At the PET-MAD-S 1.6 (machine-learned potential) level, the (100) Pb3S2Se surface (P21/m, monoclinic) (d_slab = 14.6 Å) shows an E_surf of 0.4 J m-2. At the r²SCAN+rVV10 level, the (001) surface of CoRuP2 (P21/m) (17.3 Å film) shows an E_surf of 2.0 J m-2. At the PET-OMAD-S (machine-learned potential) level, the (010) BaPtZn3 surface (Cmc21, orthorhombic) (d_slab = 18.0 Å) (remark: doubtful: the cells may differ in a second way, such as a distortion that only some of them made, so their differences needn't come from the stated change) shows an E_surf of 0.5 J m-2. At the SevenNet-l3i5 (machine-learned potential) level, the (110) RuCuGa2 surface (P4/mmm, tetragonal) (d_slab = 4.4 Å) shows an E_surf of 1.1 J m-2. According to DFT-HSE06, the (100) CaNiSiGe2 surface (I4mm, tetragonal) (d_slab = 8.4 Å) (remark: doubtful: it includes the strain energy of another functional's geometry) has an E_surf of 0.9 J m-2. At the r²SCAN+SOC level, the (001) ScHfZr2 surface (Pnma, orthorhombic) (d_slab = 6.4 Å) (remark: doubtful: it includes the strain energy of another functional's geometry) shows an E_surf of 1.8 J m-2. According to DFT-HSE06, the (100) AgCuIn2Se4 surface (I-42m, tetragonal) (d_slab = 8.9 Å) (remark: doubtful: it includes the strain energy of another functional's geometry) has an E_surf of 0.8 J m-2. In experiments on Ga (Cmce), the mean surface energy is 0.77 J/m² (293 K). According to WC, the (010) gallium surface (Cmcm, orthorhombic) (d_slab = 12.0 Å) (remark: doubtful: it includes the strain energy of another functional's geometry) has an E_surf of 0.7 J m-2. According to DFT-HSE06, the (111) Rh6Al2B surface (Fm-3m, cubic) (d_slab = 13.5 Å) (remark: doubtful: it includes the strain energy of another functional's geometry) has an E_surf of 2.0 J m-2. According to MS0, the (11-20) surface of PtNi2Si3 (R3m) (3.7 Å film) (remark: doubtful: it includes the strain energy of another functional's geometry) has an E_surf of 1.5 J m-2. According to SCAN, the (001) lithium superoxide surface (Pbca, orthorhombic) (d_slab = 3.7 Å) (remark: doubtful: it includes the strain energy of another functional's geometry) has an E_surf of 0.4 J m-2. According to DFT (LDA), the (100) surface of ScCuOS (P4/nmm) (7.2 Å film) (remark: doubtful: it includes the strain energy of another functional's geometry) has an E_surf of 0.9 J m-2. According to DFT-PBEsol, the (100) FeCo2Pt surface (I-4m2, tetragonal) (d_slab = 5.4 Å) has an E_surf of 2.7 J m-2. According to PET-MAD-S 1.6 (machine-learned potential), the (100) Cs5F4Cl surface (C2/m, monoclinic) (d_slab = 12.5 Å) has an E_surf of 0.2 J m-2. At the HSE12s level, the (11-20) ZrTiB4 surface (P6/mmm, hexagonal) (d_slab = 9.3 Å) (remark: doubtful: it includes the strain energy of another functional's geometry) shows an E_surf of 4.1 J m-2. At the DFT-PBEsol level, the (010) In5As2Sb3 surface (Cm, monoclinic) (d_slab = 9.0 Å) shows an E_surf of 0.4 J m-2. According to OFR2, the (110) V3Rh2Pt surface (P4/mmm, tetragonal) (d_slab = 7.6 Å) (remark: doubtful: it includes the strain energy of another functional's geometry) has an E_surf of 2.8 J m-2. At the WC level, the (101) Mg3RhAg2 surface (P4/mmm, tetragonal) (d_slab = 9.1 Å) (remark: doubtful: it includes the strain energy of another functional's geometry) shows an E_surf of 1.4 J m-2. At the DFT-PBEsol level, the (10-11) Ti2Se3 surface (R-3c, rhombohedral) (d_slab = 7.8 Å) shows an E_surf of 1.0 J m-2. According to vdW-DF-cx, the (101) BaFe2Se4 surface (I4/m, tetragonal) (d_slab = 4.3 Å) (remark: not the ground state; doubtful: it includes the strain energy of another functional's geometry) has an E_surf of 0.7 J m-2. At the DFT-HSE06 level, the (100) La4RuIr surface (Cmmm, orthorhombic) (d_slab = 14.1 Å) (remark: doubtful: it includes the strain energy of another functional's geometry) shows an E_surf of 0.7 J m-2. At the SevenNet-0 (machine-learned potential) level, the (100) YNbAsO surface (P4/nmm, tetragonal) (d_slab = 3.9 Å) shows an E_surf of 1.0 J m-2. At the optPBE-vdW level, the (100) La6Ag5Al surface (Cmmm, orthorhombic) (d_slab = 7.9 Å) (remark: doubtful: it includes the strain energy of another functional's geometry) shows an E_surf of 0.9 J m-2. According to DFT-r2SCAN, the (11-20) Hf3NbN4 surface (R-3m, rhombohedral) (d_slab = 6.3 Å) has an E_surf of 2.7 J m-2. At the r²SCAN+D3(BJ)-ATM level, the (110) Ba2CdTeO6 surface (Fm-3m, cubic) (d_slab = 8.8 Å) shows an E_surf of 1.3 J m-2. According to PET-OMAD-S (machine-learned potential), the (100) surface of Ta4Nb4Mo (I4/mmm) (9.8 Å film) has an E_surf of 2.6 J m-2. At the DFT-HSE06 level, the (010) ZrTi2SiO8 surface (Cmmm, orthorhombic) (d_slab = 9.7 Å) shows an E_surf of 0.8 J m-2. At the TM level, the (010) InAl2N3 surface (Imm2, orthorhombic) (d_slab = 14.6 Å) shows an E_surf of 2.4 J m-2. At the DFT-r2SCAN level, the (100) LaCuGa3 surface (I4mm, tetragonal) (d_slab = 6.4 Å) shows an E_surf of 1.2 J m-2. According to MACE-MPA-0 (machine-learned potential), the (001) FePd5Cu6 surface (Immm, orthorhombic) (d_slab = 17.2 Å) has an E_surf of 1.3 J m-2. According to DFT-PBEsol, the (010) double perovskite Sr2ScNbO6 surface (P21/c, monoclinic) (d_slab = 11.4 Å) has an E_surf of 1.2 J m-2. According to DFT-HSE06, the (010) Ga5PAs2Sb2 surface (Cm, monoclinic) (d_slab = 8.2 Å) has an E_surf of 0.6 J m-2.